{"formula": "tetragonal IrPtSn4", "sg": "P4/mmm", "case": "+1.6% biaxial strain parallel to (001)", "xc": "PET-OMat-S (machine-learned potential)", "energy relative to the unstrained cell [meV/atom]": 4.684, "mean in-plane stress, positive in tension [GPa]": 2.071}
{"formula": "orthorhombic CaMgCd2O4", "sg": "Cmmm", "xc": "r²SCAN", "calculated band gap [eV]": 1.11}